Task: estimate the a mean-field microkinetic model on r2SCAN+rVV10//rev-vdW-DF2 (worse than guessing on published processes) result for thermal ALD of Ru on Ru(0001) from Ru(EtCp)(dmpd), then N2O (doses: 10 Pa for 2 s then 100 Pa for 10 s, with 5 s purges, dmpd: 2,4-dimethylpentadienyl) (remark: this model missed its lab check; the model has no sink for the precursor's carbon, so any that stays limits growth; no growth of Ru, with solid C favoured; that may be false, as this functional puts deposition too far uphill; the cycles swing, perhaps falsely, and their mean is taken).
Answer: net Ru GPC at 300 °C 0.035 atoms/nm²